crystal, space group, functional, volume [Å³/atom]
TaW2Ti, Pmmm, DFT (PBE), 16.6